{"formula": "La₁₄Ru₃Pt₆", "sg": "P3m1", "xc": "r2SCAN meta-GGA", "n(Pt 5d) per atom summed over filled states": 8.9, "mean energy of the filled platinum 5d states measured from the Fermi level [eV]": -3.54}
{"formula": "Cr₅Te₂Se₆", "sg": "C2/m", "xc": "r2SCAN meta-GGA", "n(Cr 3d) per atom summed over filled states": 4.8, "mean energy of the filled chromium 3d states measured from the Fermi level [eV]": -2.15, "n(Te 5s) per atom summed over filled states": 1.8, "mean energy of the filled tellurium 5s states measured from the Fermi level [eV]": -10.82, "n(Te 5p) per atom summed over filled states": 4.3, "mean energy of the filled tellurium 5p states measured from the Fermi level [eV]": -2.27}
{"formula": "Rb2Ce2Te5", "sg": "Cmce", "xc": "r2SCAN+rVV10", "n(Rb 4p) per atom summed over filled states": 6.0, "Rb 4p-band center vs. VBM (occupied states) [eV]": -11.36, "n(Ce 5d) per atom summed over filled states": 2.2, "n(Ce 4f) per atom summed over filled states": 1.1, "Ce 4f-band center vs. VBM (occupied states) [eV]": -0.77, "n(Te 5s) per atom summed over filled states": 1.7}
{"formula": "SrAcCoO₄", "sg": "Ama2", "xc": "r2SCAN+U", "n(O 2p) per atom summed over filled states": 5.0, "mean energy of the filled oxygen 2p states measured from the Fermi level [eV]": -2.78}
{"formula": "Zr₃RhO", "sg": "Cmcm", "xc": "r2SCAN meta-GGA", "n(Zr 4d) per atom summed over filled states": 2.9, "mean energy of the filled zirconium 4d states measured from the Fermi level [eV]": -2.23, "n(Rh 4d) per atom summed over filled states": 8.2, "mean energy of the filled rhodium 4d states measured from the Fermi level [eV]": -3.18, "n(O 2p) per atom summed over filled states": 4.9, "mean energy of the filled oxygen 2p states measured from the Fermi level [eV]": -6.98}
{"formula": "MnTeO₂", "sg": "R3̄m", "xc": "r2SCAN+U", "n(O 2p) per atom summed over filled states": 5.1, "mean energy of the filled oxygen 2p states measured from the Fermi level [eV]": -4.04}
{"formula": "Sn2TeS", "sg": "R-3m", "xc": "r2SCAN+rVV10", "n(Sn 5s) per atom summed over filled states": 1.9, "mean energy of the filled tin 5s states measured from the Fermi level [eV]": -6.58, "n(Sn 5p) per atom summed over filled states": 1.8, "n(Te 5s) per atom summed over filled states": 1.8, "mean energy of the filled tellurium 5s states measured from the Fermi level [eV]": -11.93, "n(Te 5p) per atom summed over filled states": 4.3}
{"formula": "La₂MnFe₂", "sg": "C2/m", "xc": "r2SCAN meta-GGA", "n(Fe 3d) per atom summed over filled states": 6.7, "mean energy of the filled iron 3d states measured from the Fermi level [eV]": -2.39}
{"formula": "hemihedrite (Pb₁₀ZnCr₆Si₂O₃₂F₂)", "xc": "r2SCAN meta-GGA", "n(Cr 3d) per atom summed over filled states": 3.9, "Cr 3d-band center vs. VBM (occupied states) [eV]": -3.98, "n(Si 3p) per atom summed over filled states": 0.9, "Si 3p-band center vs. VBM (occupied states) [eV]": -3.61, "n(O 2p) per atom summed over filled states": 4.8, "O 2p-band center vs. VBM (occupied states) [eV]": -2.44}
{"formula": "K4AuI3", "sg": "Cmmm", "xc": "r2SCAN+rVV10", "n(K 3p) per atom summed over filled states": 6.0, "K 3p-band center vs. VBM (occupied states) [eV]": -12.59, "n(Au 5d) per atom summed over filled states": 10, "Au 5d-band center vs. VBM (occupied states) [eV]": -0.96, "n(I 5p) per atom summed over filled states": 5.7, "I 5p-band center vs. VBM (occupied states) [eV]": -0.98}
{"formula": "Ba₃SrCa", "sg": "Cmcm", "xc": "r2SCAN meta-GGA", "n(Ba 5p) per atom summed over filled states": 6.0, "mean energy of the filled barium 5p states measured from the Fermi level [eV]": -14.60}
{"formula": "Ba₄PdSn", "sg": "C2/c", "xc": "r2SCAN meta-GGA", "n(Sn 5p) per atom summed over filled states": 4.3, "mean energy of the filled tin 5p states measured from the Fermi level [eV]": -1.21}
{"formula": "Rh₅Ge₃", "sg": "Pbam", "xc": "r2SCAN meta-GGA", "n(Rh 4d) per atom summed over filled states": 8.4, "mean energy of the filled rhodium 4d states measured from the Fermi level [eV]": -2.81, "n(Ge 4s) per atom summed over filled states": 1.3, "mean energy of the filled germanium 4s states measured from the Fermi level [eV]": -9.88, "n(Ge 4p) per atom summed over filled states": 2.6, "mean energy of the filled germanium 4p states measured from the Fermi level [eV]": -4.60}
{"formula": "Rb₃AgTe₂", "sg": "R3̄c", "xc": "r2SCAN+rVV10", "n(Te 5p) per atom summed over filled states": 5.2, "Te 5p-band center vs. VBM (occupied states) [eV]": -0.59}
{"formula": "MoFeP", "sg": "P21/m", "xc": "r2SCAN meta-GGA", "n(Mo 4d) per atom summed over filled states": 5.4, "mean energy of the filled molybdenum 4d states measured from the Fermi level [eV]": -3.17, "n(Fe 3d) per atom summed over filled states": 7.0, "mean energy of the filled iron 3d states measured from the Fermi level [eV]": -2.22, "n(P 3p) per atom summed over filled states": 3.5, "mean energy of the filled phosphorus 3p states measured from the Fermi level [eV]": -5.74}
{"formula": "Pd₃Au₂Ge", "sg": "Cmmm", "xc": "r2SCAN meta-GGA", "n(Ge 4p) per atom summed over filled states": 2.7, "mean energy of the filled germanium 4p states measured from the Fermi level [eV]": -4.62}
{"formula": "Ti3RhGa2", "sg": "P4/mmm", "xc": "r2SCAN meta-GGA", "n(Ga 4p) per atom summed over filled states": 2.5, "mean energy of the filled gallium 4p states measured from the Fermi level [eV]": -3.16}
{"formula": "LaBiSb", "sg": "Cmcm", "xc": "r2SCAN+rVV10", "n(La 5d) per atom summed over filled states": 2.2, "n(La 4f) per atom summed over filled states": 0.2, "mean energy of the filled lanthanum 4f states measured from the Fermi level [eV]": -1.42, "n(Bi 6s) per atom summed over filled states": 1.7, "mean energy of the filled bismuth 6s states measured from the Fermi level [eV]": -11.07, "n(Bi 6p) per atom summed over filled states": 3.3}
{"formula": "Fr₂RuO₂F₄", "sg": "C2/m", "xc": "r2SCAN meta-GGA", "n(Ru 4d) per atom summed over filled states": 5.4, "Ru 4d-band center vs. VBM (occupied states) [eV]": -4.39, "n(O 2p) per atom summed over filled states": 4.6, "O 2p-band center vs. VBM (occupied states) [eV]": -2.92, "n(F 2p) per atom summed over filled states": 5.6, "F 2p-band center vs. VBM (occupied states) [eV]": -3.27}
{"formula": "MnCrS₄", "sg": "C2/m", "xc": "r2SCAN+rVV10", "n(Mn 3d) per atom summed over filled states": 5.3, "mean energy of the filled manganese 3d states measured from the Fermi level [eV]": -3.45, "n(Cr 3d) per atom summed over filled states": 4.8, "mean energy of the filled chromium 3d states measured from the Fermi level [eV]": -2.30, "n(S 3p) per atom summed over filled states": 4.5, "mean energy of the filled sulfur 3p states measured from the Fermi level [eV]": -3.06}
{"formula": "Zn3As2O6", "sg": "P21/c", "xc": "r2SCAN meta-GGA", "n(O 2p) per atom summed over filled states": 5.2, "O 2p-band center vs. VBM (occupied states) [eV]": -3.22}
{"formula": "Au7GaSn2Sb2", "sg": "I4/mmm", "xc": "r2SCAN meta-GGA", "n(Au 5d) per atom summed over filled states": 9.6, "mean energy of the filled gold 5d states measured from the Fermi level [eV]": -4.92, "n(Ga 4s) per atom summed over filled states": 1.5, "mean energy of the filled gallium 4s states measured from the Fermi level [eV]": -6.22, "n(Ga 4p) per atom summed over filled states": 2.4, "mean energy of the filled gallium 4p states measured from the Fermi level [eV]": -4.27}
{"formula": "CeAs₂P₃", "sg": "P2₁/m", "xc": "r2SCAN meta-GGA", "n(As 4p) per atom summed over filled states": 3.5, "mean energy of the filled arsenic 4p states measured from the Fermi level [eV]": -3.48, "n(P 3p) per atom summed over filled states": 3.4, "mean energy of the filled phosphorus 3p states measured from the Fermi level [eV]": -4.76}
{"formula": "Sr6BiSb2As", "sg": "P21/c", "xc": "r2SCAN+rVV10", "n(Bi 6s) per atom summed over filled states": 1.8, "Bi 6s-band center vs. VBM (occupied states) [eV]": -9.52, "n(Bi 6p) per atom summed over filled states": 5.0, "Bi 6p-band center vs. VBM (occupied states) [eV]": -0.82, "n(Sb 5s) per atom summed over filled states": 1.8, "Sb 5s-band center vs. VBM (occupied states) [eV]": -7.84}